DFT results

YFeO$_3$ (Imma); HSE06; net moment: 1.00 μB per atom
C$_6$H$_{23}$N$_3$NiO$_7$Te (P$\bar{1}$); rMGGAC; net moment: 0.05 μB per atom
MnPd$_7$ (R$\bar{3}$m); WC; net moment: 0.00 μB per atom
UHg$_2$ (P6/mmm), under biaxial strain of +2.4% in the (0001) plane; PBEsol; net moment: 1.10 μB per atom